First-principles data

compound	symmetry	functional	remark	E_form [eV per atom]
Au₅Al₂ intermetallic	C2/c, no. 15	WC	doubtful: it includes the strain energy of another functional's geometry	-0.29
Ga₂AlN₂P	P3m1, no. 156	PET-OMat-S (machine-learned potential)	-	-0.47
vanadium telluride (VTe₅)	Cmcm, no. 63	HSE06	doubtful: it includes the strain energy of another functional's geometry	-0.28
TaRh2	C2/m	OFR2	doubtful: it includes the strain energy of another functional's geometry	-0.55
Nb₆CoRh intermetallic	P-4m2, no. 115	MACE-MPA-0 (machine-learned potential)	-	-0.16
hafnium molybdenum tin selenide (HfMoSn₂Se₈)	C2/m, no. 12	rev-vdW-DF2	-	-0.55
Mo₅Ag₃ intermetallic	Cmm2, no. 35	optB86b-vdW	doubtful: it includes the strain energy of another functional's geometry	0.27
Zr4FeCu3	P4/mmm	HSE06	-	-0.07
BaSrCuAsO	P-1	r2SCAN	-	-1.60
Ba3SSe2	P-3m1	PBEsol	-	-2.08
Fe₆Al₂PN	C2/m, no. 12	PET-OMat-S (machine-learned potential)	-	-0.14
K₂PbSnGeS₄	Cm, no. 8	WC	doubtful: it includes the strain energy of another functional's geometry	-0.71
cadmium tin selenide (Cd₄SnSe₅)	R-3m, no. 166	PET-OMat-S (machine-learned potential)	-	-0.47
ZrTi₃Ni₄In₂Sb₂	C2, no. 5	PBEsol	-	-0.55
VAu₂Ag₆ intermetallic	C2/m, no. 12	r2SCAN	not the ground state	0.02
RhNiAgIr3	Amm2	SCAN	doubtful: it includes the strain energy of another functional's geometry	0.43
iron lead silicide (Fe₂PbSi)	P4/mmm, no. 123	MS-B86bl	-	0.24
magnesium scandium oxide (Mg₃Sc₂O₆)	R3m, no. 160	PBEsol	-	-3.04
lanthanum iridium gallium silicide (La₂Ir₃GaSi₄)	P-4m2, no. 115	PET-MAD-S 1.6 (machine-learned potential)	-	-0.94
TiRu₂Ni intermetallic	P4/mmm, no. 123	MACE-MPA-0 (machine-learned potential)	-	-0.29
Ti₃NbFe₂ intermetallic	P4/mmm, no. 123	HSE06	-	0.04
KHCl₂	I4/mcm, no. 140	RPA@r2SCAN	-	-1.39
Na2LiCu3Ge6	R32	PET-OMat-S (machine-learned potential)	-	0.11
Cd₅SnSe₄Te₂	Pmm2, no. 25	BLYP	doubtful: it includes the strain energy of another functional's geometry	-0.20